DFT-HSE06 predicts that neutral Sr_Rh (site 3 of 3) in Sr₂YRh₄Sb₃ in P4̄m2 (relative to the pure elements, supercell of 30 atoms) (remark: doubtful: it includes the strain energy of another functional's geometry) has a defect formation enthalpy ΔHf of 3.1 eV.

DFT-PBEsol predicts that neutral v_Si (site 1 of 2) in SrCaIr₂Si₂ in P4mm (relative to the pure elements, supercell of 24 atoms) has a defect formation enthalpy ΔHf of 3.2 eV.

DFT-HSE06 predicts that a neutral O interstitial in Ir7Pt in Fm-3m (32-atom cell, Pt-rich) (remark: doubtful: it includes the strain energy of another functional's geometry) has a defect formation enthalpy ΔHf of 2.5 eV.

DFT-r2SCAN predicts that neutral v_Cu in cubic spinel CuCr₂O₄ (relative to the pure elements, supercell of 28 atoms) (remark: doubtful) has a defect formation enthalpy ΔHf of 1.6 eV.

DFT-PBEsol gives neutral v_Sc (site 2 of 2) in ScGeSbTe₄ in Cm (relative to the pure elements, supercell of 42 atoms) (remark: doubtful) a defect formation enthalpy ΔHf of 4.0 eV.

DFT-PBEsol predicts that neutral v_Sc (next to 2 As and 4 Sb) in ordered ScAs₀.₂₅Sb₀.₇₅ in Cmmm (relative to the pure elements, supercell of 32 atoms) has a defect formation enthalpy ΔHf of 4.1 eV.

r2SCAN+rVV10 gives neutral v_Ga in MnAu₂Ga in Fm3̄m (relative to the pure elements, supercell of 32 atoms) a defect formation enthalpy ΔHf of 0.8 eV.

DFT-r2SCAN predicts that neutral v_O (4-fold site) in ZnSiO₃ in Pnma (relative to the pure elements, supercell of 40 atoms) has a defect formation enthalpy ΔHf of 5.9 eV.

r2SCAN+SOC gives neutral Pd_Sn in Pd₂CuSn in P4/mmm (relative to the pure elements, supercell of 32 atoms) a defect formation enthalpy ΔHf of 0.3 eV.

PET-OMAD-S (machine-learned potential) predicts that neutral v_Ti in Ti₂MoCu in Fm3̄m (relative to the pure elements, supercell of 32 atoms) has a defect formation enthalpy ΔHf of 3.1 eV.

DFT (LDA) predicts that neutral v_Si (site 1 of 2) in NpSi₃ in P4/mmm (32-atom host supercell, Si-rich regime) (remark: doubtful: it includes the strain energy of another functional's geometry) has a defect formation enthalpy ΔHf of 2.1 eV.

rev-vdW-DF2 gives neutral S_As (site 1 of 2) in Sc₆As₃PS₂ in C2/m (relative to the pure elements, supercell of 36 atoms) (remark: doubtful: it includes the strain energy of another functional's geometry) a defect formation enthalpy ΔHf of -1.4 eV.